Relaxed structures from a DFT study of BH3 adsorbed on Mo(110) precovered with 6.2 I per nm²

They can include metastable forms and reference structures, such as a clean host or a free molecule. Learned potentials proposed many of the starting structures, and made any amorphous part.

A slab (BH3I7Mo64), relaxed in rev-vdW-DF2 with the first 32 atoms held:
75
Lattice="10.9074 0 0 -3.6358 10.2836 0 0 0 22.5" pbc="T T F"
Mo 0 0 6
Mo 2.727 0 6
Mo 5.454 0 6
Mo 8.181 0 6
Mo -0.909 2.571 6
Mo 1.818 2.571 6
Mo 4.545 2.571 6
Mo 7.272 2.571 6
Mo -1.818 5.142 6
Mo 0.909 5.142 6
Mo 3.636 5.142 6
Mo 6.363 5.142 6
Mo -2.727 7.713 6
Mo 0 7.713 6
Mo 2.727 7.713 6
Mo 5.454 7.713 6
Mo 0.909 1.285 8.226
Mo 3.636 1.285 8.226
Mo 6.363 1.285 8.226
Mo 9.089 1.285 8.226
Mo 0 3.856 8.226
Mo 2.727 3.856 8.226
Mo 5.454 3.856 8.226
Mo 8.181 3.856 8.226
Mo -0.909 6.427 8.226
Mo 1.818 6.427 8.226
Mo 4.545 6.427 8.226
Mo 7.272 6.427 8.226
Mo -1.818 8.998 8.226
Mo 0.909 8.998 8.226
Mo 3.636 8.998 8.226
Mo 6.363 8.998 8.226
Mo 0.932 5.131 10.443
Mo 4.552 10.272 10.446
Mo 2.713 0.007 10.458
Mo 1.814 2.568 10.47
Mo 4.561 2.556 10.452
Mo 7.262 2.567 10.455
Mo 9.983 2.587 10.451
Mo -1.81 5.138 10.469
Mo 3.637 5.142 10.463
Mo 6.342 5.156 10.454
Mo -2.713 7.701 10.455
Mo -0.002 7.71 10.474
Mo 2.708 7.723 10.459
Mo 5.456 7.718 10.469
Mo -3.629 10.279 10.477
Mo 1.818 10.28 10.469
Mo 2.792 3.814 12.54
Mo 4.487 6.476 12.541
Mo 0.853 9.04 12.544
Mo 0.848 1.336 12.556
Mo 6.408 1.255 12.557
Mo 8.095 3.86 12.563
Mo -0.843 6.371 12.553
Mo 6.423 8.957 12.574
Mo 9.078 1.289 12.697
Mo 3.639 1.29 12.751
Mo -0.015 3.856 12.79
Mo 5.445 3.854 12.758
Mo 1.812 6.41 12.757
Mo 7.271 6.435 12.754
Mo -1.833 8.995 12.757
Mo 3.653 9.021 12.751
B 9.274 3.119 14.368
H 8.136 3.742 14.441
H -0.816 4.125 14.442
I 1.909 0.568 14.98
I 5.418 1.991 15.012
I 1.813 4.488 15.011
I 5.505 5.778 14.988
I -1.882 7.078 14.995
I 1.907 8.285 14.972
I 5.352 9.849 14.973
H 9.38 2.585 15.444

A slab (BH3I7Mo64), relaxed in rev-vdW-DF2 with the first 32 atoms held:
75
Lattice="10.9074 0 0 -3.6358 10.2836 0 0 0 22.5" pbc="T T F"
Mo 0 0 6
Mo 2.727 0 6
Mo 5.454 0 6
Mo 8.181 0 6
Mo -0.909 2.571 6
Mo 1.818 2.571 6
Mo 4.545 2.571 6
Mo 7.272 2.571 6
Mo -1.818 5.142 6
Mo 0.909 5.142 6
Mo 3.636 5.142 6
Mo 6.363 5.142 6
Mo -2.727 7.713 6
Mo 0 7.713 6
Mo 2.727 7.713 6
Mo 5.454 7.713 6
Mo 0.909 1.285 8.226
Mo 3.636 1.285 8.226
Mo 6.363 1.285 8.226
Mo 9.089 1.285 8.226
Mo 0 3.856 8.226
Mo 2.727 3.856 8.226
Mo 5.454 3.856 8.226
Mo 8.181 3.856 8.226
Mo -0.909 6.427 8.226
Mo 1.818 6.427 8.226
Mo 4.545 6.427 8.226
Mo 7.272 6.427 8.226
Mo -1.818 8.998 8.226
Mo 0.909 8.998 8.226
Mo 3.636 8.998 8.226
Mo 6.363 8.998 8.226
Mo -0.901 2.559 10.446
Mo 2.75 7.702 10.443
Mo 0.002 0.006 10.469
Mo 8.162 0.01 10.459
Mo 1.825 2.566 10.477
Mo 4.532 2.578 10.458
Mo 7.272 2.567 10.469
Mo 3.632 5.139 10.47
Mo 6.379 5.127 10.452
Mo 9.08 5.138 10.455
Mo 0.893 5.158 10.451
Mo 0.009 7.709 10.47
Mo 5.456 7.713 10.463
Mo 8.161 7.727 10.454
Mo -0.895 10.272 10.455
Mo 1.816 10.282 10.475
Mo 6.307 1.327 12.544
Mo 4.611 6.385 12.54
Mo 6.306 9.047 12.54
Mo 0.97 1.244 12.574
Mo 8.227 3.826 12.557
Mo 2.666 3.908 12.556
Mo -0.993 6.431 12.563
Mo 0.976 8.941 12.554
Mo -0.012 3.86 12.697
Mo 3.621 1.282 12.758
Mo 9.107 1.308 12.751
Mo 5.457 3.86 12.75
Mo 1.803 6.427 12.791
Mo 7.263 6.425 12.757
Mo -1.818 9.006 12.753
Mo 3.63 8.982 12.757
B 0.185 5.69 14.368
H -0.95 6.318 14.442
H 1.011 6.688 14.449
I 7.361 0.573 14.972
I -0.101 2.135 14.972
I 3.727 3.139 14.98
I 7.237 4.562 15.011
I 3.633 7.059 15.011
I 7.324 8.348 14.987
I -0.064 9.65 14.994
H 0.287 5.15 15.442

A slab (BH3I7Mo64), relaxed in rev-vdW-DF2 with the first 32 atoms held:
75
Lattice="10.9074 0 0 -3.6358 10.2836 0 0 0 22.5" pbc="T T F"
Mo 0 0 6
Mo 2.727 0 6
Mo 5.454 0 6
Mo 8.181 0 6
Mo -0.909 2.571 6
Mo 1.818 2.571 6
Mo 4.545 2.571 6
Mo 7.272 2.571 6
Mo -1.818 5.142 6
Mo 0.909 5.142 6
Mo 3.636 5.142 6
Mo 6.363 5.142 6
Mo -2.727 7.713 6
Mo 0 7.713 6
Mo 2.727 7.713 6
Mo 5.454 7.713 6
Mo 0.909 1.285 8.226
Mo 3.636 1.285 8.226
Mo 6.363 1.285 8.226
Mo 9.089 1.285 8.226
Mo 0 3.856 8.226
Mo 2.727 3.856 8.226
Mo 5.454 3.856 8.226
Mo 8.181 3.856 8.226
Mo -0.909 6.427 8.226
Mo 1.818 6.427 8.226
Mo 4.545 6.427 8.226
Mo 7.272 6.427 8.226
Mo -1.818 8.998 8.226
Mo 0.909 8.998 8.226
Mo 3.636 8.998 8.226
Mo 6.363 8.998 8.226
Mo 1.817 2.547 10.428
Mo 3.625 5.15 10.434
Mo 5.476 7.722 10.429
Mo 8.177 0.006 10.461
Mo 10.891 0.012 10.456
Mo 4.551 2.572 10.486
Mo 7.252 2.585 10.471
Mo 9.992 2.572 10.461
Mo -1.803 5.133 10.452
Mo 0.906 5.145 10.477
Mo 6.363 5.136 10.485
Mo -2.72 7.709 10.471
Mo -0.013 7.722 10.464
Mo 2.722 7.714 10.477
Mo -0.903 10.278 10.471
Mo 1.832 10.272 10.452
Mo 9.032 1.325 12.537
Mo 0.025 3.812 12.54
Mo -1.878 9.041 12.548
Mo 3.685 8.989 12.539
Mo 3.7 1.232 12.564
Mo 5.363 3.92 12.61
Mo 7.342 6.384 12.564
Mo 1.78 6.454 12.581
Mo 0.912 1.293 12.733
Mo 2.701 3.81 12.701
Mo 4.579 6.466 12.7
Mo 6.356 8.992 12.733
Mo 6.346 1.294 12.761
Mo 8.167 3.868 12.76
Mo -0.902 6.426 12.773
Mo 0.911 8.991 12.773
H 2.051 5.013 14.092
H 3.228 6.678 14.092
B 3.357 5.338 14.272
I 10.076 0.587 14.966
I 2.645 2.059 14.976
I 6.487 3.126 15.006
I -0.922 4.568 15.016
I 6.211 7.103 14.975
I -0.878 8.333 14.997
I 2.657 9.63 15.016
H 3.548 5.203 15.452
